Computed values

orthorhombic As1 Er1 Te1 (Pnma) was studied in HSE (remark: 4f levels left out), where its calculated smallest direct gap equals 0.58 eV.
Within HSE, cubic B4 C1 O6 Si1 (F4̄3m) is found to have a calculated smallest direct gap of 5.63 eV.